Crystal  Space group  Theory  Net moment [μB per atom]
Sr3Br2F4  I4/mmm  HSE06  0.00